Calculated properties

Cu2GaAlS4 (space group I-4), (101) surface, ending in S over Al, S and Ga, from the bulk band edges | r2SCAN | CBM depth below vacuum: 3.86 eV
YCrS3(1 2 1) slab (space group Pnma, no. 62), top layer S (out of 3 S), then 2 S (out of 3 S) and S, from the bulk band edges | HSE06 | CBM depth below vacuum: 5.18 eV
monoclinic copper difluoride(1 1 0) slab, top layer half a plane of F, then half a plane of Cu, half a plane of F and Cu, from the bulk band edges | r2SCAN | CBM depth below vacuum: 5.79 eV
Y2MgHfO6(1 1 1) slab (space group P21/c, no. 14), top layer O, then 2 O, O and O, from the bulk band edges | r2SCAN | CBM depth below vacuum: 1.69 eV
CaAl2Ge2O8(0001) slab (space group P-3, no. 147), top layer half a plane of Ca, then 3 O, from the bulk band edges | r2SCAN | CBM depth below vacuum: 1.24 eV
Ba2P7Br(1 0 0) slab (space group P21/m, no. 11), top layer Br, then Ba and 2 P, from the bulk band edges | HSE06 | CBM depth below vacuum: 3.21 eV
alpha-LiNbWO6(0 0 1) slab, top layer Li, then 2 O, from the bulk band edges | r2SCAN | CBM depth below vacuum: 3.88 eV
K2CdPb(1 1 0) slab (space group Cmcm, no. 63), top layer K, then Pb, from the bulk band edges | HSE06 | CBM depth below vacuum: 2.05 eV
ordered Mg0.25Hg0.75S(1 0 0) slab (space group P-43m, no. 215), top layer half a plane of Hg, then 2 S, from the bulk band edges | r2SCAN+rVV10 | CBM depth below vacuum: 5.15 eV
Ag2InSbS4(0 1 0) slab (space group Pmn21, no. 31), top layer Ag2S2, then Sb, from the bulk band edges | r2SCAN+rVV10 | CBM depth below vacuum: 4.48 eV
cubic Rb2KFeF6(1 0 0) slab, top layer KFeF4, then F, from the bulk band edges | r2SCAN+U | CBM depth below vacuum: 2.71 eV
GaCrTeO6(1 0 1) slab (space group P42nm, no. 102), top layer O, then Ga, from the bulk band edges | HSE06 | CBM depth below vacuum: 4.32 eV